Simulation summary

According to r2SCAN+U+rVV10, NiCuF2 (space group R-3m) has a CIELAB lightness of 63, a CIELAB a* of 5, a CIE b* of -1 and a CIE 1976 a,b chroma of 5. According to DFT (r2SCAN), lanthanum (space group Im-3m) has a CIELAB lightness of 86, a CIELAB a* of 3, a CIE b* of -5 and a CIE 1976 a,b chroma of 5. According to DFT (r2SCAN), Mn4WNb3 (space group Pmmm) has a CIELAB lightness of 84, a CIELAB a* of -1, a CIE b* of 3 and a CIE 1976 a,b chroma of 3. At the DFT (r2SCAN) level, Ti3Se3S (space group P63/m) shows a CIELAB lightness of 66, a CIELAB a* of -6, a CIE b* of 8 and a CIE 1976 a,b chroma of 10. According to DFT (r2SCAN), BiInSr4 (space group Pmmn) has a CIELAB lightness of 70, a CIELAB a* of 5, a CIE b* of 1 and a CIE 1976 a,b chroma of 5. At the DFT (r2SCAN) level, In3Y2Ge (space group Pmm2) shows a CIELAB lightness of 81, a CIELAB a* of 0.00, a CIE b* of 2 and a CIE 1976 a,b chroma of 2. At the DFT (r2SCAN) level, AlY3 (space group P63/mmc) shows a CIELAB lightness of 76, a CIELAB a* of 0.00, a CIE b* of 3 and a CIE 1976 a,b chroma of 3. According to DFT (r2SCAN), Ga3IrCa (space group I4mm) has a CIELAB lightness of 86, a CIELAB a* of -3, a CIE b* of 12 and a CIE 1976 a,b chroma of 13.